* AlGa₃As₂P₂ (No. 35): DFT-PBEsol cell volume per atom 21 A^3/atom